V_O near the interface of orthorhombic Hf₀.₅Zr₀.₅O₂ with its (100) face on amorphous Al₂O₃, 4.6 Å from interface 2 on the o-Hf₀.₅Zr₀.₅O₂ side, site with 1 Hf and 2 Zr neighbours by HSE06 hybrid DFT (remark: one site in one model) -> total spin magnetisation in charge state 0 0.00 μB, shortest Hf-Zr distance across the vacancy in charge state 0 3.45 Å
bare (100)-oriented germanium surface with asymmetric dimers in a primitive (2×2) pattern, C atom (in C6H18N3Ti; bonded to 3 H and N; one of 6 alike) of the adsorbed product of the step Ti(NMe2)4 → Ti(NMe2)3* + NMe2*, θ = 0.78 nm⁻² by r2SCAN ΔSCF on r2SCAN+rVV10 geometries (remark: its lab check passed, but had no case like this; the product may have lower forms) -> C 1s binding energy (referenced to the vacuum level of the adsorbate-free surface, calibrated to one measured line) 290.65 eV
amorphous indium gallium zinc oxide with an atomic ratio of In:Ga:Zn = 2:3:1, O atom (bonded to 2 In and 2 Ga; 2.74 Å from the defect) at an O vacancy (charge +2; the missing O was bonded to 1 In and 2 Ga; nearest metals Ga at 1.9 Å, Ga at 2.3 Å, In at 2.5 Å, In at 3.0 Å and Ga at 3.2 Å) by r2SCAN meta-GGA (remark: such values missed their lab check; a learned potential made the glass) -> ¹⁷O quadrupolar coupling constant C_Q -1.84 MHz, EFG asymmetry parameter η 0.58
half-reaction [VF₅(OH)]⁻(aq) + e⁻ ⇌ [VF₅(OH)]²⁻(aq) by LC-ωPBE-D3(BJ)/SMD//B3LYP-D4 with no outer waters and a literature proton hydration energy (remark: the same calculation in ωB97M-V/SMD missed its lab check; the method's mean absolute error on like measurements is 0.44 V) -> standard electrode potential vs SHE 1.60 V
wurtzite AlN [P63mc], Si on Al's site next to Ti on Al's site, charge -1, spin 3/2, about C1 symmetry, nucleus: Al with 4 N at 1.80 to 1.90 Å, 3.19 Å from the atom with the most spin by HSE06 hybrid DFT (remark: the isotropic part lacks core polarization) -> ²⁷Al principal hyperfine constant Aii (smallest in magnitude) 13.9 MHz, intermediate-magnitude principal value of the ²⁷Al hyperfine tensor 14.1 MHz, aluminum-27 A-tensor principal value with the largest magnitude 16.4 MHz
hydroxylated monoclinic HfO2(-111), with 2.3 terminal OH and 2.3 bridging OH per nm², reaction O-H* + AlBr3 → O-AlBr2* + HBr (first ligand exchange), 1.31 nm² cell by r2SCAN+rVV10 (remark: other bonds change too; that state lies past the path's highest saddle) -> ZPE(adsorbed pre-reaction complex) − ZPE(separated reactants) 0.05 eV
MoSi₂ [I4/mmm, no. 139], point defect Nb_Si by optB86b-vdW on r2SCAN geometries (remark: not checked against measurements; may not be converged with the cell's size) -> defect formation energy of dissolved Nb, chemical potentials fixed by bulk Nb and bulk Si 2.38 eV
wurtzite CdS [P6₃mc, no. 186], point defect Au_Cd by r2SCAN+rVV10 -> Q_Bader(Au), q = -1 0.11 e
rutile TiO2 [P42/mnm], Os on Ti's site, net spin 1 μB at charge +3 and 2 μB at charge +2 by HISS (remark: depends on the cell's size; this method missed its lab check) -> transition level ε(3+/2+) measured from the VBM 1.29 eV, transition level ε(3+/2+) measured down from the CBM 2.87 eV
dissociation of adsorbed Ir(acac)(CO)₂ into Ir(CO)₂* and acac* on iridium(111) bearing a CO precoverage of 5.6 nm⁻², 1.61 nm² cell, acac: acetylacetonate by harmonic transition-state theory on RPBE//rev-vdW-DF2 (remark: DFT didn't follow the whole path; may be too fast, as any rise to the separated fragments isn't counted) -> base-10 logarithm of the reaction probability per incident gas molecule at 300 °C, if not blocked by the layer -25.8
surface reaction Zn(C₂H₅)₂_ads → Zn(C₂H₅)_ads + C₂H₅_ads over W(110) by r2SCAN+rVV10//rev-vdW-DF2 (remark: this method puts whole depositions too far uphill) -> energy change of the surface reaction, each species adsorbed on its own -0.89 eV
Ru(CH₃C(O)CHC(CH₂)O) on the Al/Ru-terminated RuAl(110) surface by rev-vdW-DF2 (remark: this method missed its lab check) -> formation energy taking Ru(s), CH₄(g), H₂O(g) and H₂(g) as the reference states 5.09 eV
sinoite (Si₂N₂O), O_N-Al_Si, most stable geometry for each charge state by HSE06 hybrid DFT (remark: not checked against measurements) -> formation energy relative to the unstrained crystal at -1.5% hydrostatic volume strain, defect charge 0 38 meV, formation energy relative to the unstrained crystal at +1.5% hydrostatic volume strain, defect charge 0 -45 meV, ΔE_form (-2% biaxial strain, (001) plane, q = 0) 86 meV, ΔE_form (+2% biaxial strain, (001) plane, q = 0) -143 meV, strain-induced shift in formation energy for charge state q = 0, uniaxial stress along [100], ε = -1% 38 meV, strain-induced shift in formation energy for charge state q = 0, uniaxial stress along [100], ε = +1% -42 meV
amorphous ternary oxide containing indium and gallium in a mole ratio of 1 to 2, O atom (bonded to 2 In and 2 Ga; 2.40 Å from the defect) at an O vacancy with one H 2.7 Å away (charge -1; as H on metal; the missing O was bonded to 1 In and 2 Ga; the metals nearest to the vacant site are Ga at 0.8 Å, In at 2.3 Å, Ga at 2.8 Å, Ga at 3.2 Å and Ga at 3.5 Å) by LAK on r2SCAN geometries (remark: such values missed their lab check; a learned potential made the glass; metals trap two of the electrons, and in HSE06 such forms are almost never as stable as charge +1) -> ¹⁷O quadrupolar coupling constant C_Q 2.35 MHz
O dangling bond (backed by two Hf) with Cl in place of the O near the interface of amorphous HfO2 on monolayer WS2, at a depth of 1.2 Å in amorphous HfO₂ from interface 1 by HSE06+D3(BJ) (remark: one site in one model; not checked against measurements) -> passivation reaction energy (negative if exothermic) exchanging atoms with Cl2 molecules and O2 molecules (Fermi level at mid-gap of monolayer WS2) 0.14 eV
bulk ZnO (P63mc) in which tantalum occupies 6.25% of the zinc positions (impurity density 2.6×10²¹ cm⁻³), periodic charge-neutral dopants, lattice of the undoped crystal from r2SCAN, site point group 1, no spin-orbit coupling by HSE06 on r2SCAN geometries (remark: not checked against measurements; the host is distorted throughout the cell; another form is close in energy, and other methods may prefer it; its carriers are neither clearly free nor bound) -> valence band edge shift due to doping (lowest split component) -0.613 eV, spectral weight of the lowest VBM-derived level 7 %, energy of the second-lowest VBM-derived level in the doped crystal relative to the undoped VBM -0.053 eV, spectral weight in the next-to-lowest level arising from valence band edge splitting 52 %
a 6-atom Bi cluster on bare β-Mo2N(001), unreacted with the surface by DFT (PBEsol) (remark: the same calculation in r2SCAN+rVV10 missed its lab check; a larger cell may hold a lower, longer shape) -> relative energy of the upright or heaped isomer with respect to the flat-lying isomer 2.01 eV
hydroxylated α-cristobalite SiO₂(101) with 4.9 single silanols per nm², reaction O-SiMe3* + OH → O-SiMe2(OH)* + Me (ligand's substitution by a radical; following O-H* + SiMe3(NMe2) → O-SiMe3* + HNMe2; the grafted Si is bonded to one O of the surface), periodic surface cell, 1.63 nm² by RPBE//r2SCAN+rVV10 (remark: not checked against measurements; a barrierless path may exist; other bonds change too) -> activation barrier relative to an intermediate 1.19 eV
the reaction Cu(hfac)(cod)* → Cu(CF3C(O)CC(CF3)O)(cod)* + H* on Al-terminated θ-CuAl2(001) precovered with 3.8 CH3 per nm², 1.83 nm² cell, cod: 1,5-cyclooctadiene, hfac: hexafluoroacetylacetonate by harmonic transition-state theory on RPBE//rev-vdW-DF2 (remark: the surface itself rearranges; the search may have missed a lower arrangement of the layer; may be too fast, as any rise to the separated fragments isn't counted) -> base-10 logarithm of the reaction probability per incident gas molecule at 300 °C, if not blocked by the layer -22.2
the gas-phase ligand exchange GaF3 + SnCl4 → GaClF2 + SnCl3F by r2SCAN-D4//ωB97X-D3(BJ) (remark: not checked against measurements) -> enthalpy of reaction at 298 K -6.2 kJ mol⁻¹
amorphous ternary oxide containing gallium and zinc in a mole ratio of 2 to 1, Ga atom (bonded to 4 O; 3.60 Å from the defect) at an O vacancy holding one H (charge +1; as H on metal; the missing O was bonded to 3 Ga; nearest metals Ga at 1.6 Å, Ga at 2.2 Å, Ga at 2.7 Å, Zn at 3.2 Å and Ga at 3.5 Å) by LAK on r2SCAN geometries (remark: such values missed their lab check; a learned potential made the glass) -> ⁷¹Ga quadrupole coupling constant (C_Q) 17.0 MHz
elementary step CH₃OH* → CH₃O* + H* on CH₂CHCHCH₂-covered Mo(110) with 1.8 preadsorbed CH₂CHCHCH₂ per nm², cell cross-section 1.12 nm^2 by RPBE//rev-vdW-DF2 (remark: not checked against measurements; the layer has a lower arrangement that the search missed) -> energy change of the surface reaction, each species adsorbed on its own -1.43 eV
adsorbate-free Rh(111), C atom (bonded to H and 2 C, and to Rh of the surface; one of 3 alike) of intact adsorbed Pt(MeCp)Me3, θ = 1.01 nm⁻² by PBEsol ΔSCF on r2SCAN+rVV10 geometries (remark: not checked against measurements; partly dissociated, with a bond stretched by over 18%) -> core-level C 1s binding-energy shift (relative to C bonded to H, 2 C and Pt in gaseous Pt(MeCp)Me3, a mean over 3 such atoms, after adding the adsorbate-free surface's work function) -1.11 eV
CuCl(110) surface, reaction Cu(CF3COO)* → Cu vacancy + Cu(CF3COO)(g) at a top Cu atom (originally bonded to 3 Cl), 1.60 nm^2 surface supercell by HSE06-D3(BJ)//r2SCAN+rVV10 (remark: not checked against measurements; the whole slab distorted, so it may not be the real surface) -> E_des of the etch product 2.53 eV
single Mo adatom at an A step (with a square microfacet) of fcc Co(111) by transition-state theory on RPBE (remark: the same calculation in r2SCAN+rVV10 missed its lab check on barriers; the adatom is metastable, as it's lower once it enters or rearranges the surface; functionals disagree on its spin) -> Γ_edge per path for hops along the step foot at 25 °C 2e+08 s⁻¹, Γ_edge per path for hops along the step foot at 100 °C 1.3e+09 s⁻¹, Γ_edge per path for hops along the step foot at 250 °C 1.2e+10 s⁻¹, Γ_edge per path for hops along the step foot at 400 °C 3.8e+10 s⁻¹
sphalerite ZnSe, point defect Fe_Zn, overall spin moment 5 μB when the defect charge is +1, 4 μB when it is 0 by HSE06 hybrid DFT (remark: such energies were too low in their lab check) -> photon energy of vertical emission on electron capture at charge +1, if radiative 1.86 eV, E_opt (vertical), electron photoionization to the conduction band from charge 0 2.38 eV, vertical optical ionization energy, hole to the valence band, initial charge state +1 0.56 eV
amorphous InGaZnO₄ (a-InGaZnO₄), O atom (neighbours Zn at 2.07 Å (which has 5 O), In at 2.09 Å (4 O), In at 2.12 Å (5 O), Zn at 2.13 Å (4 O); 2.48 Å from the defect) at an O vacancy holding one H (charge 0; as H on metal; the missing O was bonded to 2 In and 1 Zn; nearest metals In at 2.0 Å, In at 2.0 Å, Zn at 2.2 Å, Ga at 2.9 Å and Ga at 3.0 Å) by r2SCAN meta-GGA (remark: not checked against measurements; a learned potential made the glass; it may ionize in a larger cell; this form is never the stable one in HSE06) -> ¹⁷O isotropic hyperfine coupling constant -27.9 MHz, principal ¹⁷O HFCC (smallest in magnitude) -17.7 MHz, principal ¹⁷O hyperfine coupling constant of intermediate magnitude -18.3 MHz, ¹⁷O hyperfine tensor eigenvalue of greatest magnitude -47.7 MHz
amorphous indium gallium zinc oxide with an atomic ratio of In:Ga:Zn = 1:3:2, Zn atom (neighbours O at 1.93, 1.94, 1.97 and 2.03 Å; nearest metal Ga at 2.83 Å; 3.93 Å from the defect) at interstitial H (charge +1; as a hydroxyl; nearest metals Ga at 2.4 Å, In at 2.5 Å, In at 2.5 Å, Zn at 2.7 Å and Ga at 2.9 Å) by LAK ΔSCF on r2SCAN geometries (remark: not checked against measurements; a learned potential made the glass; without the cell's charged background, about 0.2 eV higher per unit of positive charge) -> Zn 2p binding energy relative to the average for zinc in the defect-free film 0.05 eV
Si₃N₄(101̄0) (β phase, NH₂: 4.5 nm⁻², NH: 4.5 nm⁻²), Zr atom (bonded to 4 Cl, and to 2 N of the surface) of intact adsorbed ZrCl4, θ = 0.76 nm⁻² by r2SCAN ΔSCF on r2SCAN+rVV10 geometries (remark: its lab check passed, but had no case like this; its calibration, in a metal, may not carry over; less sure for a transition metal in a compound) -> Zr 3d5/2 binding energy (referenced to the vacuum level of the adsorbate-free surface, calibrated to one measured line) 186.24 eV
free-standing (011) slab of polar orthorhombic (Pca21) ZrO₂ with 8 cation layers, polar c axis, 2 O replaced with F (2 F per O) on each face of a 38 Å² surface cell by r2SCAN+rVV10 (remark: not checked against measurements; the bare film is only metastable; it may have no barrier to the lower form; only metastable) -> Δ(E_vac − E_VBM) relative to the bare film (bulk VBM, mean of the two faces) 3.34 eV
the reactant complex of the gas-phase insertion TaH3Cp2 + SiF2 → TaH2(SiHF2)Cp2, singlet by ωB97X-D3(BJ) -> Ta–H distance (bond broken in the reaction) 1.82 Å, Mayer bond order for the tantalum–hydrogen bond that undergoes cleavage in the reaction 0.58, Ta–Si separation for the bond created by the reaction 3.45 Å, Mayer bond order for the tantalum–silicon bond established in the course of the reaction 0.24, Si–H separation for the bond created by the reaction 1.79 Å, Mayer bond order for the silicon–hydrogen bond established in the course of the reaction 0.34
amorphous ternary oxide containing indium and gallium in a mole ratio of 2 to 1, O atom (neighbours In at 2.06 Å (which has 6 O), In at 2.09 Å (5 O), In at 2.12 Å (6 O), In at 2.36 Å (6 O)), sample 4, generated by quenching, no defect introduced, smeared by 1 eV, energy axis anchored to the peak position measured for ZnO by LAK with a full core hole on r2SCAN geometries (remark: such values missed their lab check; a learned potential made the glass) -> O K-edge XANES onset energy at σ = 0.25 Mb 531.68 eV, O K-edge XAS centroid (528–548 eV) 538.63 eV, O K-edge XAS peak position (1st of 4 peaks) 533.3 eV, absorption peak position E_peak at the O K edge (peak 2 of 4) 536.6 eV, E_peak (O K-edge absorption, peak 3 of 4) 539.7 eV, position of the 4th of 4 absorption peaks at the O K edge 545.3 eV